First-principles data

1. Ag₃BiSe₄ (space group C2/m, No. 12): GGA-PBEsol formation energy -0.13 eV/atom
2. TiNbRuAl5 (space group P4/mmm): r2SCAN+rVV10 formation energy -0.38 eV/atom
3. ZrScAg₈ (space group P4/m, No. 83): PET-OMat-S (machine-learned potential) formation energy -0.13 eV/atom
4. NaInSnF₆ (space group P312, No. 149): PET-MAD-S 1.6 (machine-learned potential) formation energy -2.63 eV/atom